## Ti6ON2 in P-31m, (2-1-12) surface
r²SCAN+rVV10 results
surface formation energy: 2.58 J m⁻²

## Mg5NbRh6 in P-3m1, (11-21) surface
r²SCAN results
surface formation energy: 1.95 J m⁻²

## Hf10Ga3Sb3 in Fmm2, (001) surface
r²SCAN results
surface formation energy: 1.55 J m⁻²

## (001)-oriented CuC6O4N6H4 surface in P2_1/c
r²SCAN+rVV10 results
surface formation energy: 0.31 J m⁻²

## (210)-oriented GeMg2N2 surface in P4_2/mbc
GGA-PBEsol results
surface formation energy: 1.16 J m⁻²

## (111)-oriented cubic Co3O4 surface
r²SCAN results
surface formation energy: 1.86 J m⁻²

## (001)-oriented Ag2HgSnTe4 surface in I-4
r²SCAN+rVV10 results
surface formation energy: 0.35 J m⁻²

## (100)-oriented Ba7In3O2 surface in Cmmm
r²SCAN results
surface formation energy: 0.45 J m⁻²

## (111)-oriented stannite Cu2HgSnTe4 surface
r²SCAN+rVV10 results
surface formation energy: 0.48 J m⁻²

## Ba2MgCu2 in Immm, (011) surface
r²SCAN results
surface formation energy: 0.42 J m⁻²

## (10-10)-oriented AcAlCa surface in P6_3/mmc
r²SCAN results
surface formation energy: 0.82 J m⁻²

## (10-1)-oriented ordered In0.5Ga1.5O3 surface in Cm
r²SCAN results
surface formation energy: 0.75 J m⁻²

## (110)-oriented CuLi surface in Fd-3m
r²SCAN results
surface formation energy: 0.93 J m⁻²

## (111)-oriented AuIn3Mg6 surface in P4/mmm
r²SCAN results
surface formation energy: 0.71 J m⁻²

## (010)-oriented AgGeP3Si surface in Cc
r²SCAN results
surface formation energy: 0.78 J m⁻²

## CuAu-ordered CuInS2 in P-4m2, (001) surface
r²SCAN+rVV10 results
surface formation energy: 0.48 J m⁻²

## (112)-oriented TiAl3-type Ni3Ta surface, spin-restricted
r²SCAN results
surface formation energy: 2.57 J m⁻²

## (010)-oriented GeSiTi surface in C2/c
r²SCAN results
surface formation energy: 1.43 J m⁻²

## ErMnGe in Pnma, (112) surface
r²SCAN results
surface formation energy: 1.33 J m⁻²

## (001)-oriented BeEuGd2O5 surface in P2_1/c
r²SCAN results
remark: may be polar
surface formation energy: 1.23 J m⁻²

## MgHgSi2As4 in I-4, (101) surface
r²SCAN results
remark: may be polar
surface formation energy: 0.75 J m⁻²

## (201)-oriented IrMn3Sc2 surface in C2/m
r²SCAN results
surface formation energy: 1.89 J m⁻²

## (021)-oriented P2Sr2Zn surface in Cmc2_1
r²SCAN+rVV10 results
remark: may be polar
surface formation energy: 0.91 J m⁻²

## (001)-oriented Si2TaZr3 surface in Fmm2
r²SCAN results
surface formation energy: 2.47 J m⁻²